At the PBE0-D3(BJ)//ωB97X-D3(BJ) level, the gas-phase dissociative electron attachment e⁻ + Hf(NMe2)(OEt) → Hf(OEt) + NMe2⁻ (remark: not checked against measurements) shows a thermochemical threshold energy at 0 K of 3.37 eV.
According to r2SCAN on r2SCAN+rVV10 geometries, intact adsorbed BCl3 on bare amorphous InGaZnO4 (coverage 0.86 per nm²) (remark: one small patch, and a learned potential made the glass; partly dissociated, with a bond stretched by over 18%; at best metastable, as a reacted form is lower) has a shift of the vacuum level by the adsorbate (relative to the adsorbate-free surface) of 0.03 eV.
According to optB88-vdW//rev-vdW-DF2, Al(CH₃)I(ads) → Al(CH₃)(ads) + I(ads) on the Mo(110) surface (remark: this method puts whole depositions too far uphill; an adsorbate has partly split; a pose with a barely broken bond is lower) has a reaction energy (each species adsorbed separately) of -0.31 eV.
At the RPBE//rev-vdW-DF2 level, the elementary step CCHCHCCC* → CCHCHC* + C2* on IrAl(110) with mixed Al/Ir termination shows an activation barrier from the adsorbed reactant of 1.77 eV.
According to rev-vdW-DF2//r2SCAN+rVV10, HfCl4 adsorbed on a full inhibitor layer of acetic acid (bound by AcOH + OH* → C2H3O2* + H2O; 3.4 per nm²) on a-SiO₂ (4.1 OH/nm²) (1.45 nm² periodic slab model) (remark: not checked against measurements; one patch of a glass that a learned potential made; the slab has a lower form) has a molecular adsorption energy (negative if bound) of -1.12 eV.
At the ωB97M-V//ωB97X-D3(BJ) level, the gas-phase EI fragmentation CHI₂ + e⁻ → [CHI]⁺ + I + 2e⁻ (remark: not checked against measurements) shows a thermochemical threshold energy at 0 K of 11.04 eV.
At the r2SCAN+rVV10 level, the removal of one surface atom as SiF(g) on Si(100)-(2×1):Cl (one Cl on each dimer atom) with 5.1 Cl per nm² replaced by F (in-plane supercell area: 1.18 nm2) (remark: not checked against measurements; an upper bound) shows a removal energy (at the easiest site found, with any ligands taken from the surface) of 6.08 eV.
At the r2SCAN+rVV10//rev-vdW-DF2 level, the reaction cyclo[C(C(CH)(CH3))CHCHC(CH2)CHCH]* → cyclo[C(C(C)(CH3))CHCHC(CH2)CHCH]* + H* on Ru(10-11) (remark: the same calculation in rev-vdW-DF2 missed its lab check) shows an activation barrier from the adsorbed reactant of 0.38 eV.
At the r2SCAN-D4//ωB97X-D3(BJ) level, the GeBr + Br⁺ + 2e⁻ channel in the electron ionization of gas-phase GeBr₂ (remark: not checked against measurements) shows a thermochemical threshold energy at 0 K of 15.33 eV.
According to r2SCAN on HSE06 geometries, the F_O-F_O complex in monoclinic HfO₂ (charge -1, spin 1/2, on the O site with 3 Hf at a mean 2.08 Å and the O site with 3 Hf at a mean 2.08 Å, about C1 symmetry, nucleus: Hf with 6 O at 2.03 to 2.34 Å, 3.08 Å from the atom with the most spin) (remark: hardly checked against measurements for such a metal; the orbital term is left out, and may be large; the isotropic part lacks core polarization) has an isotropic ¹⁷⁷Hf hyperfine coupling a of 7.96 MHz and an axial ¹⁷⁷Hf hyperfine coupling b (A∥ = a + 2b) of 3.95 MHz.
According to r2SCAN-D4//ωB97X-D3(BJ), the gas-phase dissociative ionization e⁻ + EtSH → CH2CH2SH⁺ (rearranged) + H + 2 e⁻ (parent molecule: ethanethiol) (remark: not checked against measurements) has a thermochemical threshold energy at 0 K of 10.83 eV.
At the ωB97X-D3(BJ) level, gaseous Hf(OSi(CH3)(OSiH3)2)(CH3)Cp2 shows a dipole moment of 2.76 D.